Crystal  System  Functional  Remark  Result
h-BN-like AlN with 6.25% B substitution on the cation sublattice, layers constrained to be planar  unstressed, disorder represented by a single Al<sub>45</sub>B<sub>3</sub>N<sub>48</sub> quasirandom cell  r2SCAN meta-GGA  the same calculation in HSE06 missed its lab check  computed band gap (counting any defect levels) 3.72 eV
wurtzite ZnO with 8.33% Be on the cation sublattice  (0001) film, equibiaxial strain 0%, one SQS realization, cell contents Zn<sub>44</sub>Be<sub>4</sub>O<sub>48</sub>  HSE06 on r2SCAN+rVV10 geometries  this method missed its lab check  computed band gap (counting any defect levels) 2.81 eV
wurtzite AlN co-doped with Zn (8.33% of cation sites) and Si (8.33% of cation sites)  unstressed, disorder represented by a single Al<sub>40</sub>Zn<sub>4</sub>Si<sub>4</sub>N<sub>48</sub> quasirandom cell  HSE06 hybrid DFT  this method missed its lab check  computed band gap (counting any defect levels) 4.69 eV
(11-20)-plane 180° domain wall of wz-CdS  a-plane (armchair) inversion domain boundary, +3% basal-plane biaxial strain  HSE06 on r2SCAN+rVV10 geometries  not checked against measurements; small changes of the gap are unreliable  computed band gap (of a single domain, on the supercell's k-mesh) 2.05 eV; computed band gap (with the walls, on the supercell's k-mesh) 2.05 eV; valence band edge relative to a single domain's 0.02 eV; conduction band edge relative to a single domain's 0.02 eV
La,Ta-codoped polar orthorhombic Hf<sub>0.5</sub>Zr<sub>0.5</sub>O<sub>2</sub> (Pca2₁) with 3.12% La and 3.12% Ta on the cation sites  unstressed, disorder represented by a single Hf<sub>15</sub>Zr<sub>15</sub>LaTaO<sub>64</sub> quasirandom cell  HSE06 hybrid DFT  not checked against measurements  computed band gap (counting any defect levels) 5.37 eV
HfO<sub>2</sub>:Ti (12.5 cat%) in the monoclinic P21/c phase  on a (111) polar-phase template at +2% epitaxial strain, in its own energetically favored orientation, one Hf<sub>28</sub>Ti<sub>4</sub>O<sub>64</sub> quasirandom configuration  r2SCAN+rVV10  not checked against measurements  computed band gap (counting any defect levels) 3.50 eV
antipolar Pbca-HfO<sub>2</sub> with 25% of the host cations replaced by titanium  unstressed, disorder represented by a single Hf<sub>24</sub>Ti<sub>8</sub>O<sub>64</sub> quasirandom cell  r2SCAN+rVV10  not checked against measurements  computed band gap (counting any defect levels) 2.98 eV
monoclinic (P21/c) ZrO2 with Y on 3.12% of the cation sites and Ta on 3.12% of the cation sites  stress-free, one quasi-random Zr30YTaO64 cell  HSE06 hybrid DFT  not checked against measurements  computed band gap (counting any defect levels) 5.16 eV